DFT (r2SCAN) predicts that AsSc$_{3}$ [Cmcm, orthorhombic] has a bulk modulus of 76 GPa.

hybrid DFT (HSE06) predicts that OsOCl4 [I4/m] has a sizes of the largest moments within atomic spheres (Os) of 0.68 μB and a sizes of the largest moments within atomic spheres (Cl) of 0.14 μB.

DFT (r2SCAN) predicts that CrMnSi$_{2}$Y [I$\bar{4}$m2, tetragonal] has a states at the Fermi level of 0.34 per eV per atom.

hybrid DFT (HSE06) predicts that Ag3NbTe4 [P-43m] has a calculated least direct gap of 2.02 eV, a calculated band gap with spin-orbit coupling of 1.52 eV and a calculated least direct gap with spin-orbit coupling of 2.00 eV.

DFT (r2SCAN) gives As$_{3}$AuCa$_{2}$Zn$_{2}$ [P6$_{3}$/mmc, hexagonal] a nearest neighbours (Au–As) of 2.48 Å, a nearest neighbours (Zn–As) of 2.57 Å and a nearest neighbours (Ca–As) of 3.05 Å.

DFT (r2SCAN) predicts that Cr$_{2}$TiW [Fm$\bar{3}$m, cubic] has an interband ε2 (0.5 eV) of 37, an interband ε2 (0.75 eV) of 20, an interband ε2 (1 eV) of 9.7, an interband ε2 (1.25 eV) of 9.3, an interband ε2 (1.5 eV) of 14 and an interband ε2 (2 eV) of 27.

DFT (r2SCAN) predicts that BaRh$_{2}$Sn$_{3}$ [Cmcm, orthorhombic] has a states at Fermi level with spin-orbit coupling of 0.38 per eV per atom.

DFT (r2SCAN) gives BCo$_{4}$Er [P6/mmm, hexagonal] a unscreened plasma energy of free electrons of 3.37 eV, a least unscreened plasma energy over polarisations of 2.84 eV, a lowest plasmon of 16.02 eV, a plasmonic quality −ε1/ε2 at 633 nm of 0.25, a sunlight absorbed by an opaque piece of 38 % and a daylight through a 10 nm film of 22 %.